When a V_O–NH complex near the a-SiO2/a-InGaZnO4 interface (model 2) (0.5 Å into the a-InGaZnO4 from interface 1) is calculated with hybrid DFT (HSE06) (remark: one site in one model; a metastable level; the glass itself may hold the carrier; the passivant doesn't stay bonded at the defect; includes a wider rearrangement of the stack; this method missed its lab check), the +3/+2 CTL referenced to the VBM of amorphous InGaZnO4 is 0.95 eV and the +2/+1 CTL referenced to the VBM of amorphous InGaZnO4 is 0.37 eV.